At the r2SCAN level, GeLi4N6SnSr3 in Cm, No. 8 (remark: doubtful) shows a m_h* (harmonic average over directions) of 1.438 m_0.
According to r2SCAN, MnP-type palladium monosilicide (biaxially strained by -2% in the (001) plane) (remark: without LO-TO splitting) has a maximum zone-center phonon frequency (no LO-TO splitting) of 390 1/cm.
According to r2SCAN, NaNbSe4Tl2 in I-42m, No. 121 has an E_f of -0.9 eV atom⁻¹.
According to r2SCAN, TiTaCo2Si2 in Amm2 (-2.4% biaxial strain in the (010) plane) has a first-shell Co bond distance (max.) of 2.891 Å and a lattice strain perpendicular to the (010) planes of 3.861 %.
At the PBEsol level, CdHfScZn in P4mm, No. 99 shows a lowest ω_opt(Γ) (< 0 if imaginary) of 102.7 1/cm, an e-ph resistivity at 300 K (I ∥ ab) of 49.86 uOhm cm, a c-axis electron-phonon resistivity at 300 K of 45.05 uOhm cm, an electron-phonon coupling constant λ of 0.346 and an electronic mean free path at T = 300 K of 4.208 nm.
According to PBEsol, CuGaZr in P-6m2, No. 187 has a bulk elastic modulus of 135 GPa.
According to PBEsol, Mo3Ti in P4/nmm, No. 129 has a resistivity ρ at 300 K of 8 uOhm cm.
According to PBEsol, Bi3O4Se2Y in Amm2, No. 38 (biaxially strained by -0.5% in the (001) plane) has a V/N of 18 Å³/atom.
At the r2SCAN level, CaMgO2 in R3m, No. 160 (at 4 GPa) shows a static relative permittivity of 6.
At the PBEsol level, Au4BaPt2 in I4/mmm, No. 139 (remark: without LO-TO splitting) shows a maximum zone-center phonon frequency (no LO-TO splitting) of 168 1/cm.
At the AM05 level, VFeCoSn in F-43m shows a V/N of 13 Å³/atom.
According to PET-OMat-S (machine-learned potential), CaCd2Zn2Te5 in R3m (remark: without LO-TO splitting) has a maximum zone-center phonon frequency (no LO-TO splitting) of 222 1/cm.
According to SevenNet-0 (machine-learned potential), B3GaN4 in P3m1, No. 156 has a Hill-averaged shear modulus G_H of 151.2 GPa, a Young's modulus E in the Hill approximation of 390.5 GPa, an elastic modulus C11 of 532.8 GPa, an elastic modulus C12 of 166.6 GPa, an elastic modulus C13 of 213.9 GPa and an elastic modulus C33 of 557.3 GPa.
According to PBEsol, C3MoSi2 in Imm2, No. 44 has a bulk elastic modulus of 216 GPa.
According to PBEsol, Cd2STe2Zn in Cm, No. 8 has a V/N of 29 Å³/atom.
At the GW (G0W0 from r²SCAN) level, AgAlHg2SSe3 in Cm, No. 8 shows a theoretical lowest direct bandgap of 1.033 eV.